Simulation summary

amorphous InGaZnO4 generated with a cooling rate of 3 K/ps, Ga atom (with a share of the trapped electrons; neighbours O at 1.88, 1.90 and 1.91 Å; nearest metal In at 2.66 Å; 3.06 Å from the defect) at interstitial H (charge -1; as a hydroxyl; nearest metals Ga at 2.4 Å, Zn at 2.5 Å, Zn at 2.9 Å, Zn at 2.9 Å and Ga at 3.1 Å) by HSE06 on r2SCAN geometries (remark: such values missed their lab check; a learned potential made the glass; metals trap two of the electrons, and in HSE06 such forms are almost never as stable as charge +1) => quadrupole interaction constant C_Q of the ⁷¹Ga nucleus 29.2 MHz, asymmetry ηQ of the quadrupole coupling tensor 0.07